{"formula": "amorphous SiO2 with 4.1 F per nm²", "case": "ligand transfer F* + In(CH3)3 → CH3* + InF(CH3)2, which hands CH3 to a top Si atom (originally bonded to 3 O and 1 F), 1.45 nm² cell", "xc": "ωB97M-V//r2SCAN+rVV10 with a CCSD(T) cluster correction", "remark": "r2SCAN+rVV10 missed its lab check on barriers; one patch of a glass that a learned potential made; the surface is metastable, as it has a lower form", "activation barrier (from the adsorbed state) [eV]": 1.48, "transition-state energy (relative to the separated reactants) [eV]": 0.78, "reverse barrier (from the adsorbed products) [eV]": 1.27, "overall barrier (largest rise from any state to a later one, desorption included) [eV]": 1.48}
{"formula": "β-Si3N4(0001) terminated with 6.0 NH2 and 6.0 NH groups per nm²", "case": "reaction N-H* + AlBr3 → N-AlBr2* + HBr (first ligand exchange), periodic cell with a 1.50 nm² cross section", "xc": "RPBE//r2SCAN+rVV10", "remark": "r2SCAN+rVV10 missed its lab check on barriers; a higher saddle may lie on the way; the saddle may be that of another motion", "activation barrier (from the adsorbed state) [eV]": 1.52, "transition-state energy (relative to the separated reactants) [eV]": 0.33, "reverse barrier (from an intermediate) [eV]": 0.30, "overall barrier (largest rise from any state to a later one, desorption included) [eV]": 1.52}
{"formula": "H-covered Ge(001)-2×1", "case": "reaction Si3H8(g) + H* → Si2H5* + SiH4(g) (exchange with a surface group; the molecule's Si atom gives one of its own H atoms to the leaving group, and takes the surface's) at a surface Ge atom, 2.56 nm² cell", "xc": "r2SCAN+rVV10", "remark": "not checked against measurements", "activation barrier (from the adsorbed state) [eV]": 1.85, "transition-state energy (relative to the separated reactants) [eV]": 1.40, "reverse barrier (from the adsorbed products) [eV]": 2.09, "overall barrier (largest rise from any state to a later one, desorption included) [eV]": 1.85}
{"formula": "otherwise adsorbate-free GaN(10-10) surface", "case": "reaction GaCl3(g) + NH2* → NH(GaCl2)* + HCl(g) (exchange with a surface group; the two bonds swap partners) at a surface Ga atom, neighbouring N site occupied by H, cell area 1.32 nm²", "xc": "ωB97M-V//r2SCAN+rVV10", "remark": "not checked against measurements; the saddle covers only part of the step", "activation barrier (from the adsorbed state) [eV]": 1.82, "transition-state energy (relative to the separated reactants) [eV]": -1.05}
{"formula": "monoclinic ZrO2(-111) with a hydroxylated surface: terminal OH 2.3 nm⁻², bridging OH 2.3 nm⁻², H2O 2.3 nm⁻²", "case": "reaction O-H* + AlMe2(OiPr) → O-AlMe(OiPr)* + CH4 (first ligand exchange), 1.33 nm² slab cell", "xc": "ωB97M-V//r2SCAN+rVV10", "remark": "r2SCAN+rVV10 missed its lab check on barriers; other bonds change too", "activation barrier (from the adsorbed state) [eV]": 0.74}
{"formula": "InF3(01-12)", "case": "ligand transfer F* + AlCl(CH3)2 → CH3* + AlFCl(CH3), which hands CH3 to a top In atom (originally bonded to 6 F; already with 1 CH3 in place of as many F), lateral cell area of 1.17 nm²", "xc": "ωB97M-V//r2SCAN+rVV10", "remark": "r2SCAN+rVV10 missed its lab check on barriers; a higher saddle may lie on the way; a lower path may exist; the barrier may be largely the molecule's release from another site", "activation barrier (from the adsorbed state) [eV]": 2.33, "transition-state energy (relative to the separated reactants) [eV]": -0.03}
{"formula": "Ru(10-10) with 6.5 Cl/nm² on the terrace", "case": "etch step *RuO2Cl + *Cl → RuO2Cl2(g) (the Ru is an adatom, and takes Cl from the terrace), lateral cell area of 0.92 nm²", "xc": "rev-vdW-DF2//r2SCAN+rVV10", "remark": "not checked against measurements; a higher saddle may lie on the way; its electronic state is in doubt; r2SCAN+rVV10's magnetism here may be an artefact; the saddle may be that of another motion", "activation barrier [eV]": 0.77, "overall barrier (largest rise from any state to a later one, desorption included) [eV]": 5.51}
{"formula": "amorphous Si2N2O with 1.7 × 10¹⁴ NH2/cm², 3.4 × 10¹⁴ OH/cm² and 3.4 × 10¹⁴ NH/cm²", "case": "etch step (*N)(*O)2Si(OH) + H2O(g) → (*O)2Si(OH)2 + *NH (H2O breaking the Si-N back bond, with a neighbouring group of the surface as the proton's relay), Si site with initial Si-O bond lengths of 1.62, 1.63 and 1.63 Å and Si-N of 1.71 Å, cleavage of the 1.71 Å bond, 1.18 nm² surface cell", "xc": "rev-vdW-DF2//r2SCAN+rVV10", "remark": "r2SCAN+rVV10 missed its lab check on barriers; a higher saddle may lie on the way; a lower path may exist; its edge-sharing tetrahedra may be unusually reactive; one patch of a glass that a learned potential made; one site of one small amorphous model; the surface is metastable, as it has a lower form", "activation barrier (from the adsorbed state) [eV]": 1.19, "transition-state energy (relative to the separated reactants) [eV]": 0.25, "reverse barrier [eV]": 0.50}
{"formula": "otherwise clean Si(001)-2×1", "case": "reaction I* + H* → HI(g) (recombinative desorption) at facing atoms of two dimer rows (Si-I and Si-H), 2.36 nm² cell", "xc": "rev-vdW-DF2//r2SCAN+rVV10", "remark": "r2SCAN+rVV10 missed its lab check on barriers; a spin crossing wasn't calculated; a state with two lone dangling bonds may have a lower, spin-polarized form; no saddle was found", "activation barrier [eV]": 2.38}
{"formula": "Y2Si2O7 in the amorphous state", "case": "reaction Si-O + NH3 → Si-NH2 + H-O of one molecule with one Si-O bond, attack at Si 4-fold coordinated by O, leaving O linked to 1 Si and 2 Y at 92° and 122° to the reacting bond, one 1.65 Å bond chosen for low product energy", "xc": "r2SCAN+rVV10", "remark": "barely checked against measurements; a learned potential made the glass; other bonds change too; probably about 0.2 eV too low, to judge by coupled cluster on molecules; the search is unsure in glasses with a metal; includes the molecule's move from another atom, where it may react more easily", "activation barrier (from the molecule's lowest state beside the bond) [eV]": 0.84}
{"formula": "otherwise H-covered Si(001)-2×1", "case": "reaction I* + H* → HI(g) (recombinative desorption) at the two atoms of one dimer (Si-I and Ge-H), 2.36 nm² cell", "xc": "ωB97M-V//r2SCAN+rVV10", "remark": "r2SCAN+rVV10 missed its lab check on barriers; a lower path may exist; no saddle was found", "activation barrier [eV]": 2.91}
{"formula": "GeSe in the amorphous state", "case": "reaction Ge-Se + NH3 → Ge-NH2 + H-Se of one molecule with one Ge-Se bond, avg. over 3 typical bond sites", "xc": "r2SCAN on r2SCAN+rVV10 geometries", "remark": "barely checked against measurements; a learned potential made the glass; probably about 0.2 eV too low, to judge by coupled cluster on molecules; many such bonds gave no path; at some sites the attacked bond doesn't fully break; a higher saddle may lie on the way; at some sites a higher saddle may lie on the way; at some sites it includes the molecule's move from another atom, where it may react more easily", "activation barrier (from the molecule's lowest state beside the bond) [eV]": 1.58}
{"formula": "bare m-HfO2(001) surface", "case": "etch step Br2(g) → Br (on 1 Hf and 1 O) + Br (on 2 Hf), with the surface's Hf-O formed, and Hf-O parted (Br2 breaking its Br-Br bond), lateral cell area of 1.06 nm²", "xc": "HSE06-D3(BJ)//r2SCAN+rVV10", "remark": "not checked against measurements; a higher saddle may lie on the way; the saddle covers only a later part of the step; the surface is metastable, as it has a lower form", "activation barrier (from the adsorbed state) [eV]": 0.37, "transition-state energy (relative to the separated reactants) [eV]": -1.24}
{"formula": "otherwise adsorbate-free AlN(10-10) surface", "case": "reaction Ga(CH3)2* → GaCH3* + CH3* (decomposition of an adsorbed fragment; the group's CH3 moves to a surface Al atom that is three or more bonds from its site, and its Ga atom bonds to a surface N atom that is two bonds from its site) at two bonded surface atoms (Al-H and N-Ga(CH3)2), 1.23 nm² slab cell", "xc": "r2SCAN+rVV10", "remark": "this method missed its lab check on barriers", "activation barrier [eV]": 0.23, "reverse barrier [eV]": 0.26}
{"formula": "amorphous GeSe2", "case": "reaction Ge-Se + HBr → Ge-Br + H-Se of one molecule with one Ge-Se bond, at the bond with the lowest transition state found", "xc": "PBE0-D3(BJ) on r2SCAN+rVV10 geometries", "remark": "barely checked against measurements; a learned potential made the glass; probably about 0.2 eV too low, to judge by coupled cluster on molecules", "activation barrier (from the molecule's lowest state beside the bond) [eV]": 0.57}
{"formula": "amorphous HfSiO4", "case": "reaction Si-O + CH3OH → Si-OCH3 + H-O of one molecule with one Si-O bond, at one 1.59 Å bond picked for a low product, with the attacked Si bonded to 4 O, and the leaving O to 1 Si and 1 Hf at an angle of 103° to the bond", "xc": "rev-vdW-DF2 on r2SCAN+rVV10 geometries", "remark": "barely checked against measurements; a learned potential made the glass; other bonds change too; probably about 0.2 eV too low, to judge by coupled cluster on molecules; the search is unsure in glasses with a metal; includes the molecule's move from another atom, where it may react more easily; leaves out any barrier to the bond's final parting", "activation barrier (from the molecule's lowest state beside the bond) [eV]": 0.46}
{"formula": "TiN(100) clean surface", "case": "reaction TaCl5 → TaCl4* + Cl* (dissociative adsorption), 1.16 nm² slab cell", "xc": "rev-vdW-DF2//r2SCAN+rVV10", "remark": "r2SCAN+rVV10 missed its lab check on barriers", "activation barrier (from the adsorbed state) [eV]": 1.03, "transition-state energy (relative to the separated reactants) [eV]": -3.05, "reverse barrier [eV]": 0.97}
{"formula": "hydroxylated α-Al2O3(0001), with 15.3 bridging OH per nm²", "case": "reaction O-H* + Al(iPr)3 → O-Al(iPr)2* + C3H8 (first ligand exchange), periodic cell with a 1.37 nm² cross section", "xc": "RPBE//r2SCAN+rVV10", "remark": "r2SCAN+rVV10 missed its lab check on barriers; the saddle covers only part of the step", "activation barrier (from the adsorbed state) [eV]": 0.72, "transition-state energy (relative to the separated reactants) [eV]": 1.30, "reverse barrier (from the adsorbed products) [eV]": 2.62, "overall barrier (largest rise from any state to a later one, desorption included) [eV]": 1.30}
{"formula": "Si0.25Ge0.75(001)-(2×1):H, with the reaction site excluded from the H coverage", "case": "reaction Cl* + H* → HCl(g) (recombinative desorption) at neighbouring atoms of two dimers in one row (Si-Cl and Si-H), 2.51 nm² slab cell", "xc": "HSE06-D3(BJ)//r2SCAN+rVV10", "remark": "r2SCAN+rVV10 missed its lab check on barriers; a lower path may exist; one random arrangement of the alloy", "activation barrier [eV]": 3.01, "reverse barrier (from the adsorbed products) [eV]": 0.08, "overall barrier (largest rise from any state to a later one, desorption included) [eV]": 3.19}
{"formula": "clean GaSb(110)", "case": "reaction Ga(C2H5)3(g) → Ga(C2H5)2* + C2H5* (dissociative adsorption; Ga(C2H5)2 goes to the Sb atom and C2H5 to the Ga atom) at two bonded surface atoms (bare Ga and bare Sb), 1.58 nm² cell", "xc": "rev-vdW-DF2//r2SCAN+rVV10", "remark": "r2SCAN+rVV10 missed its lab check on barriers", "activation barrier (from the adsorbed state) [eV]": 0.37, "transition-state energy (relative to the separated reactants) [eV]": -0.60, "reverse barrier [eV]": 0.58, "overall barrier (largest rise from any state to a later one) [eV]": 0.37}
{"formula": "α-AlF3(01-12) with one extra AlF3 formula unit", "case": "ligand transfer F* + CCl4 → Cl* + CFCl3, which hands Cl to the added Al atom (originally bonded to 5 F), lateral cell area of 1.92 nm²", "xc": "rev-vdW-DF2//r2SCAN+rVV10", "remark": "r2SCAN+rVV10 missed its lab check on barriers; a higher saddle may lie on the way; the barrier may be largely the molecule's release from another site; the products lie above the transition state", "activation barrier (from the adsorbed state) [eV]": 1.12, "transition-state energy (relative to the separated reactants) [eV]": 0.58}
{"formula": "bare anatase TiO2(001)", "case": "etch step CH2F2(g) → CH2 (on 2 O) + 2 F (each on 1 Ti), with the surface's Ti-O and Ti-O parted (CH2F2 breaking its C-F bond), lateral cell area of 1.28 nm²", "xc": "HSE06-D3(BJ)//r2SCAN+rVV10", "remark": "not checked against measurements; the surface is metastable, as it has a lower form", "activation barrier (from the adsorbed state) [eV]": 0.66, "transition-state energy (relative to the separated reactants) [eV]": 0.09, "reverse barrier [eV]": 4.59, "overall barrier (largest rise from any state to a later one) [eV]": 0.66}